Computed values

| Formula | Symmetry | Functional | Calculated E_gap [eV] |
|---|---|---|---|
| Li9In2N5 | P-1 | G0W0 with spin-orbit coupling | 2.63 |